DFT results

According to PBEsol on r2SCAN geometries, substitutional Au on the Al site in Ti2AlC (P63/mmc) (remark: not checked against measurements) has a dissolution energy of Au with elemental bulk Au and Al as reference states of 0.28 eV.

At the r2SCAN+rVV10 on rescaled r2SCAN geometries level, boron trapped by the molybdenum vacancy in dimolybdenum carbide (Pbcn) (B coordination: 1 C + 4 Mo, vacancy E_f included, B ref.: B2H6 with H2 evolved, Mo ref.: pure element) (remark: not checked against measurements) shows an E_sol (no ZPE) of 2.49 eV and an energy of dissolution (r2SCAN ZPVE included) of 2.15 eV.

At the optB86b-vdW on r2SCAN geometries level, Zn on N's site in Ti2N (P42/mnm) (remark: not checked against measurements) shows a Zn impurity formation energy, referenced to bulk Zn and N2 of 7.49 eV.

According to RPBE on r2SCAN geometries, substitutional Na on the Si site in palladium silicide (P-62m) (lowest of the nonequivalent sites, elemental-reference or zero-vacancy-energy bounds for the rich limits, equilibrium with other compounds disregarded) (remark: not checked against measurements) has a defect formation energy of dissolved Na, Pd-rich chemical potentials, bulk Na reference of -0.25 eV and a defect formation energy of dissolved Na, Si-rich chemical potentials, bulk Na reference of 1.73 eV.

According to optB86b-vdW on r2SCAN geometries, substitutional Bi on the W site in tungsten disilicide (I4/mmm) (remark: not checked against measurements; may not be converged with the cell's size) has a dissolution energy of Bi with elemental bulk Bi and W as reference states of 7.43 eV.

At the DFT (r2SCAN) level, F trapped at a vacancy of N in VN (P-6m2) (F next to 6 V and 8 N, including the vacancy's formation, F taken from HF with release of H2, removed N referred to the pure element) (remark: not checked against measurements) shows an E_sol (no ZPE) of 2.97 eV and an E_sol (with ZPE) of 2.93 eV.

At the PBEsol on r2SCAN geometries level, substitutional Fe on the Si site in trimolybdenum silicide (Pm-3n) (remark: not checked against measurements) shows a dissolution energy of Fe with elemental bulk Fe and Si as reference states of 1.76 eV.

According to RPBE on r2SCAN geometries, interstitial W in Ni3Si (Pm-3m) (remark: not checked against measurements; it pushes an atom of Ni off its site) has a dissolution energy of W, referenced to bulk W of 4.41 eV.

According to r2SCAN+rVV10 on r2SCAN geometries, Ru interstitial in hydrogenated amorphous silicon carbonitride (a-SiCN:H, 21 at.% H) (total charge +3, EF halfway between the band edges, sample mean over cells with the metal at each cell's lowest-energy site) (remark: not checked against measurements; the glass is a bond-switching model; charge or spin leaves the guest in some cells; the guest binds to a flaw of the glass in some cells; the glass settled further in some cells) has an E_sol (ref. bulk Ru) of 5.68 eV and an insertion energy relative to an isolated Ru atom of -0.99 eV.

According to PBEsol on r2SCAN geometries, a-SiO2 with one OH per six Si and one extra Ag atom (defect charge 0, energetically preferred site of each cell, arithmetic mean over cells) (remark: not checked against measurements; the glass is a bond-switching model; the glass settled further in some cells) has an E_sol (ref. bulk Ag) of 2.89 eV and an insertion energy relative to an isolated Ag atom of -0.20 eV.

At the PBEsol on rescaled r2SCAN geometries level, a Cl interstitial defect in hafnium (P63/mmc) (lowest-energy site, Cl coordinated by 6 Hf, Cl from HCl with H2 released) (remark: not checked against measurements) shows an E_sol (no ZPE) of 0.20 eV and an energy of dissolution (r2SCAN ZPVE included) of 0.22 eV.

According to optB86b-vdW on r2SCAN geometries, a Pt interstitial defect in niobium disilicide (P6222) (remark: not checked against measurements) has a dissolution energy of Pt, referenced to bulk Pt of 2.22 eV.

At the RPBE on r2SCAN geometries level, interstitial Zn in amorphous Ta4N (starting positions at the largest voids, after relaxation, mean over sites) (remark: not checked against measurements; a learned potential made the glass) shows an E_sol (ref. bulk Zn) of -0.02 eV.

At the RPBE on rescaled r2SCAN geometries level, an I interstitial defect in tantalum nitride (P-62m) (preferred site, I from HI with H2 evolution) (remark: not checked against measurements; the small cell strains the interstitial, raising its energy) shows an E_sol (no ZPE) of 12.35 eV and an energy of dissolution (r2SCAN ZPVE included) of 12.39 eV.

According to rev-vdW-DF2 on r2SCAN+rVV10 geometries, one He atom in glassy La2Si2O7 (at the minimum-energy site of one simulation cell, centre 2.96 Å from the closest atom of the guest-free glass, closest contact He···La = 2.96 Å) (remark: not checked against measurements; a learned potential made the glass) has an incorporation energy relative to the isolated gas species (negative if bound) of -0.04 eV.

According to r2SCAN+rVV10 on r2SCAN geometries, interstitial Ru in amorphous SrTiO3 (total charge +4, EF halfway between the band edges, sample mean over cells with the metal at each cell's lowest-energy site) (remark: not checked against measurements; a learned potential made the glass) has an E_sol (ref. bulk Ru) of 2.66 eV and an insertion energy relative to an isolated Ru atom of -4.01 eV.

At the PBEsol on r2SCAN geometries level, substitutional Hf on the Si site in titanium disilicide (Cmcm) (lowest of the nonequivalent sites, elemental-reference or zero-vacancy-energy bounds for the rich limits, equilibrium with other compounds disregarded) (remark: not checked against measurements) shows a defect formation energy of dissolved Hf, Ti-rich chemical potentials, bulk Hf reference of 0.17 eV and a defect formation energy of dissolved Hf, Si-rich chemical potentials, bulk Hf reference of 1.18 eV.

According to r2SCAN+rVV10 on rescaled r2SCAN geometries, phosphorus trapped by the titanium vacancy in titanium carbide (Fm-3m) (P (4 C neighbours), off-lattice host C, energy incl. vacancy formation, P delivered from PH3 with H2 released, μ_Ti = pure Ti) (remark: not checked against measurements) has an E_sol (no ZPE) of 5.07 eV and an energy of dissolution (r2SCAN ZPVE included) of 4.92 eV.

According to PBEsol on r2SCAN geometries, interstitial In in amorphous Ta39Al14N47 (starting positions at the largest voids, after relaxation, mean over sites) (remark: not checked against measurements; a learned potential made the glass) has an E_sol (ref. bulk In) of 2.43 eV.

At the r2SCAN on r2SCAN+rVV10 geometries level, one Kr atom in amorphous InGaZnO4 (at one cell's lowest site, centred 2.09 Å from the nearest atom of the undisturbed glass, closest contact Kr to O 2.74 Å) (remark: not checked against measurements; a learned potential made the glass; bonds of the glass change) shows an incorporation energy relative to the isolated gas species (negative if bound) of 2.59 eV.

At the PBE0-D3(BJ) on r2SCAN+rVV10 geometries level, one Kr atom in glassy ZrSiO4 (at the minimum-energy site of one simulation cell, centre 2.37 Å from the closest atom of the guest-free glass, closest contact Kr···O = 2.79 Å) (remark: not checked against measurements; a learned potential made the glass) shows an incorporation energy relative to the isolated gas species (negative if bound) of 0.54 eV.

At the optB86b-vdW on r2SCAN geometries level, substitutional Ta on the Al site in purple plague (Fm-3m) (chemical potentials bounded by the elemental phases or spontaneous vacancy formation, competing compounds not considered) (remark: not checked against measurements) shows a defect formation energy of dissolved Ta, Au-rich chemical potentials, bulk Ta reference of 1.37 eV and a defect formation energy of dissolved Ta, Al-rich chemical potentials, bulk Ta reference of 2.03 eV.

According to RPBE on r2SCAN geometries, substitutional Os on the Si site in dinickel silicide (Pnma) (chemical potentials bounded by the elemental phases or spontaneous vacancy formation, competing compounds not considered) (remark: not checked against measurements) has a defect formation energy of dissolved Os, Ni-rich chemical potentials, bulk Os reference of 1.76 eV and a defect formation energy of dissolved Os, Si-rich chemical potentials, bulk Os reference of 3.31 eV.

At the optB86b-vdW on r2SCAN geometries level, a Ru interstitial defect in tantalum hemicarbide (P-3m1) (remark: not checked against measurements) shows a dissolution energy of Ru, referenced to bulk Ru of 5.66 eV.